[DD-RSH-CAM] anatase TiO2 (I41/amd), Hf on Ti's site (remark: this charge state isn't settled): distance from the Hf atom to its nearest neighbour, O (charge +2) = 1.96 Å, displacement of the Hf atom from the lattice site (charge +2) = 0.07 Å, distance from the Hf atom to its nearest neighbour, O (charge 0) = 2.03 Å, displacement of the Hf atom from the lattice site (charge 0) = 0.00 Å